Calculated properties

## NaMoTl2F6 (Fm-3m), +2% biaxial strain in the (111) plane
LDA (VWN) results
magnetization M: 0.30 μB per atom

## Ni2PdO4 (Cmmm, orthorhombic)
GGA-PBEsol results
remark: not the ground state
magnetization M: 0.45 μB per atom

## D03 Fe3Ga, at p = 2 GPa
HSE results
magnetization M: 2.20 μB per atom

## ReFeB2 (Amm2, orthorhombic)
BLYP results
magnetization M: 0.41 μB per atom

## gadolinium vanadate (P4/nbm, tetragonal), uniaxially strained by -2% along [110]
optB86b-vdW+U+SOC results
magnetization M: 1.16 μB per atom

## PdNi2Al (P4/mmm, tetragonal), uniaxially strained by -1% along [001]
GGA-PBEsol results
magnetization M: 0.16 μB per atom

## NaGdSe2 (R-3m, rhombohedral)
GGA-PBEsol results
magnetization M: 1.75 μB per atom

## VClBr3 (Pmn2_1, orthorhombic), at p = 2 GPa
LDA+U results
magnetization M: 0.20 μB per atom

## GdAg2Si2 (I4/mmm, tetragonal)
HSE results
magnetization M: 0.00 μB per atom

## CaFe3ZnAl (P2/m, monoclinic)
r²SCAN+rVV10 results
magnetization M: 1.24 μB per atom

## GdPd2In (Fm-3m), -1% biaxial strain in the (001) plane
optB88-vdW+U results
magnetization M: 1.81 μB per atom

## Fe3Ir (Pm-3n, cubic)
r²SCAN results
magnetization M: 2.32 μB per atom

## BaMnGe (P4/nmm, tetragonal), -3% (100) biaxial strain, out-of-plane dimension fixed
TM results
magnetization M: 1.20 μB per atom

## Ti3Co2Cu (P4/mmm, tetragonal), +3% (001) biaxial strain, out-of-plane dimension fixed
LDA results
magnetization M: 0.00 μB per atom

## MoHf2S6 (R-3, rhombohedral)
HSE results
magnetization M: 0.22 μB per atom

## Ni2PtMn (P4/mmm, tetragonal)
HSE results
magnetization M: 1.54 μB per atom

## L12-ordered Ni3Co, +2.4% (001) biaxial strain, out-of-plane dimension fixed
r²SCAN results
remark: doubtful: the cells may be in different spin or electronic states, so their differences needn't come from the stated change
magnetization M: 1.07 μB per atom
measured: unstrained Co0.25Ni0.75 (alloy, fcc, Fm-3m): saturation moment per atom = 0.876 μB (298 K)

## W2CrSi2C5 (P3m1, trigonal), in the unit cell of W2HfSi2C5
rSCAN results
magnetization M: 0.20 μB per atom

## Fe2CrCSn (P4/mmm), -3% uniaxial strain along [001]
r²SCAN results
magnetization M: 1.22 μB per atom

## Sr2FeO2F2 (I4/mmm, tetragonal)
r²SCAN+rVV10 results
magnetization M: 0.54 μB per atom

## MgCo5 (P-62m), on the lattice of MgRh5
HSEsol results
remark: doubtful: a control may not isolate what it is meant to, or may not be quite as described
magnetization M: 1.63 μB per atom

## RuCo2Ni2 (C2/m, monoclinic)
HSE results
remark: doubtful: the cell isn't fully relaxed
magnetization M: 1.47 μB per atom

## MoNbAl6 (C2/m)
AM05 results
magnetization M: 0.05 μB per atom

## BaCrF6 (R-3m, rhombohedral), at p = 12 GPa
HSEsol results
magnetization M: 0.25 μB per atom

## Mn3PtC (P-4m2, tetragonal)
MS-B86bl results
magnetization M: 0.00 μB per atom

## NaMoCl6 (R-3, rhombohedral)
OFR2 results
magnetization M: 0.12 μB per atom

## Fe3PdB2 (Fmm2)
HISS results
magnetization M: 1.40 μB per atom

## MgNiO2 (P4/mmm)
BLYP results
magnetization M: 0.43 μB per atom

## 1T-vanadium diselenide, uniaxially strained by -1% along [0001]
HSE06+D3(BJ) results
magnetization M: 0.34 μB per atom

## Ca3FeCu2O6 (C2/m, monoclinic)
PBEsol+SOC results
magnetization M: 0.28 μB per atom

## Sr2Fe2OSe2F2 (I4/mmm), at 8 GPa
GGA-PBEsol results
remark: doubtful: two programs disagree under PBEsol
magnetization M: 0.60 μB per atom

## TiCu2 (Fd-3m, cubic)
HSEsol results
magnetization M: 0.79 μB per atom